According to HISS+SOC, the YAgSnTe$_3$(010) surface (P2$_1$/m, no. 11) (8.5 Å thin film) (remark: doubtful: it includes the strain energy of another functional's geometry) has a surface energy of 0.31 J/m2.

According to DFT-r2SCAN, the TiCo(100) surface (Pnma, no. 62) (5.2 Å thin film) has a surface energy of 2.48 J/m2.

At the DFT (LDA) level, the Ta$_3$Al$_2$(100) surface (P4/mbm, no. 127) (13.8 Å thin film) (remark: doubtful: it includes the strain energy of another functional's geometry) shows a surface energy of 2.93 J/m2.

According to HISS, the (101) surface of Ta4Pt5Zn (P4/mmm) (11.1 Å film) (remark: doubtful: it includes the strain energy of another functional's geometry) has a surface energy of 2.86 J/m2.

At the DFT-HSE06 level, the Cs$_2$PaF$_7$(001) surface (C2/c, no. 15) (3.5 Å thin film) shows a surface energy of 0.09 J/m2.

According to DFT-HSE06, the cadmium metastannate(010) surface (P2$_1$/m, no. 11) (8.1 Å thin film) has a surface energy of 1.12 J/m2.

According to r2SCAN+SOC, the LaPdSn$_2$(001) surface (Cmcm, no. 63) (6.9 Å thin film) (remark: doubtful: it includes the strain energy of another functional's geometry) has a surface energy of 0.91 J/m2.

According to DFT (LDA), the ordered PbS$_{0.5}$Te$_{0.5}$(001) surface (C2/m, no. 12) (14.3 Å thin film) (remark: doubtful: it includes the strain energy of another functional's geometry) has a surface energy of 0.45 J/m2.